First-principles data

Pb2SiGe3 in P3m1; PET-OMat-S (machine-learned potential); volume: 29.4 Å3/atom
trigonal Mg2HgSeTe2 in P3m1; PBEsol; ρ: 5.160 g/cm3; average nearest-neighbor distance: 2.691 Å; unit-cell parameter a: 4.473 Å; c: 10.84 Å; average distance from the Mg site to its 4 nearest neighbors: 2.704 Å